vdW-DF3-opt2 gives Ca₂CdO₃ (Immm, no. 71) a mean atomic volume of 14.4 Å³/atom.
r²SCAN gives Cs₂NaGaF₆ (Fm-3m, no. 225) a mean atomic volume of 16.3 Å³/atom.
PBEsol predicts that InMoO₄F (C2/m, no. 12) (under an applied pressure of 1.5 GPa) has a mean atomic volume of 16.1 Å³/atom.
r²SCAN gives ordered K₀.₅Na₀.₅MgBi (P4mm, no. 99) a mean atomic volume of 31.4 Å³/atom.
PET-OMAD-S (machine-learned potential) predicts that Sr2Au2InAg (P1) has a mean atomic volume of 25.0 Å³/atom.
HSE03 predicts that MgAgInTe₃ (Cm, no. 8) has a mean atomic volume of 34.2 Å³/atom.
PET-OMAD-S (machine-learned potential) gives ZnTiN₂ (P3m1, no. 156) a mean atomic volume of 10.4 Å³/atom.
MS1 gives ordered Al₁.₅In₀.₅S₃ (R3, no. 146) a mean atomic volume of 18.5 Å³/atom.